Computed values

α-Al2O3 (R-3c), Y on Al's site next to Zr on Al's site, charge -1, spin 1, about C1 symmetry, nucleus: O with 2 Al at 1.74 to 1.83 Å, 1 Zr at 2.10 Å and 1 Y at 2.21 Å, 2.1 Å from the atom with the most spin by r2SCAN on HSE06 geometries -> quadrupole coupling eQVzz/h of ¹⁷O -2.15 MHz, net spin on the atom (in its Voronoi cell) 0.099 electrons
Q³ α-cristobalite SiO2(101) surface (4.9 SiOH nm⁻²), band of the antisymmetric deformation of CH3 bonded to Si (6 modes per cell) at the reacting site before the step O-SiMe3* + SiCl4 → O-SiCl3* + SiMe3Cl (earlier: SiMe3(NMe2) binds at O-H and loses NMe2 as HNMe2), 1.6 nm² cell by r2SCAN+rVV10 (remark: such values missed their lab check in r2SCAN+rVV10) -> harmonic wavenumber of the band's lowest mode 1434 cm-1, harmonic wavenumber of the band's highest mode 1465 cm-1, harmonic wavenumber (as seen by a field normal to the surface) 1460 cm-1, harmonic wavenumber (as seen by a field parallel to the surface) 1448 cm-1
cubic NbC (niobium carbide) (No. 225), in tension along [110], other stresses relaxed by r2SCAN -> stiffness of the softest long-wavelength acoustic wave (at 7.5% tensile strain) 149.4 GPa
amorphous Ga-Zn oxide (Ga:Zn = 5:1), O atom (bonded to 3 Ga; 3.60 Å from the defect) at interstitial H (charge +1; as a hydroxyl; nearest metals Ga at 2.4 Å, Zn at 2.5 Å, Zn at 2.5 Å, Ga at 2.6 Å and Ga at 2.8 Å) by LAK on r2SCAN geometries (remark: such values missed their lab check; a learned potential made the glass) -> quadrupole coupling C_Q of ¹⁷O 4.89 MHz
interstitial H near the interface of Al2O3 on Al0.25Ga0.75N(0001), 4.6 Å into the amorphous Al2O3 from interface 2, the N face, (000-1), of Al0.25Ga0.75N against Al2O3, bonded to 1 O at charge +1, bonded to 2 Al at charge -1 by HISS (remark: one site in one model; a metastable level in HSE06; the same calculation in HSE06 missed its lab check) -> transition level above valence band of Al0.25Ga0.75N (0/-1) 1.86 eV
gas-phase reaction HfCpCl3 + B(OH)(OSiH3)2 → Hf(OB(OSiH3)2)Cl3 + CpH, second reactant: a molecular model of boron's hydroxyl; surface modeled: silica by transition-state theory with Eckart tunneling on PW6B95-D3(BJ)//ωB97X-D3(BJ) (remark: not checked against measurements; another of the model's groups binds in the highest saddle, which may lie too low; part of the path wasn't followed, so the barrier may be higher) -> log10 of the rate constant in cm³ molecule⁻¹ s⁻¹ (100 °C, high-pressure limit) -26.1, log10 of the rate constant in cm³ molecule⁻¹ s⁻¹ (200 °C, high-pressure limit) -24.2, log10 of the rate constant in cm³ molecule⁻¹ s⁻¹ (300 °C, high-pressure limit) -23.0, log10 of the rate constant in cm³ molecule⁻¹ s⁻¹ (400 °C, high-pressure limit) -22.0
ligand redistribution HfI4(g) + SiH2Cl2(g) → HfHI3(g) + SiHCl2I(g) by ωB97M-V//ωB97X-D3(BJ) -> Eckart tunneling factor at the highest transition state (100 °C) 1, Eckart tunneling factor at the highest transition state (200 °C) 1, Eckart tunneling factor at the highest transition state (300 °C) 1, Eckart tunneling factor at the highest transition state (400 °C) 1
Ru(0001) with hcp-site O at one-quarter-monolayer coverage in a (2×2) arrangement, band of the antisymmetric C-H stretch of CH3 bonded to Al (2 modes per cell) at the reacting site after the step AlMe3 → AlMe2* + Me*, 1.0 nm² cell by rev-vdW-DF2 (remark: the product may have lower forms) -> mean length of the stretching bonds 1.103 Å
tetragonal HfSiO4 (hafnium silicate) (No. 141), hafnium-site manganese (MnHf), charge +1, spin 2, about Cs symmetry, nucleus: Mn with 6 O at 1.89 to 2.10 Å, part of the defect and with the most spin by DD-PBE0 on HSE06 geometries (remark: transition-metal guests' couplings missed their lab check; the ground state is unsure; the orbital term is left out, and may be large) -> isotropic ⁵⁵Mn hyperfine coupling a -106 MHz, axial ⁵⁵Mn hyperfine coupling b (A∥ = a + 2b) 4.16 MHz
W2C (P-31m), interstitial N, most stable site, N taken from N2 gas by PBEsol on rescaled r2SCAN geometries (remark: not checked against measurements; the lowest interstitial has a host atom off its site, which may take a high barrier to reach; in the undisturbed crystal it would dissolve less, bind to vacancies more strongly and perhaps move faster) -> solution energy (without zero-point energy) 0.60 eV, solution energy (with zero-point energy from r2SCAN) 0.62 eV
polar orthorhombic (Pca21) ZrO2 with N on 3.12% of the anion sites and F on 3.12% of the anion sites, stress-free, Zr32O60N2F2 cell, lowest unconstrained path found for polarization reversal in 32 formula units by r2SCAN (remark: not checked against measurements; its saddle is one of uniform reversal) -> switching barrier 43.1 meV per formula unit
hydroxylated wurtzite ZnO(0001), with 5.6 bridging OH per nm², surface O atom (bonded to Zn, and to Sn of the adsorbate; accepting an H bond from O; 0.5 Å above the adsorbate-free surface's top heavy atom) beside the adsorbed product of the step O-Sn(NMe2)3* + H2O → O-Sn(NMe2)2(OH)* + HNMe2 (earlier: Sn(NMe2)4 binds at O-H and loses NMe2 as HNMe2), coverage 0.92 per nm² by r2SCAN+rVV10 (remark: the slab has an unscreened polarization field; the product may have lower forms) -> bond length O-Zn 1.91 Å, bond length O-Sn (to the adsorbate) 1.94 Å, hydrogen-bond length from H to its acceptor (accepted from O) 1.94 Å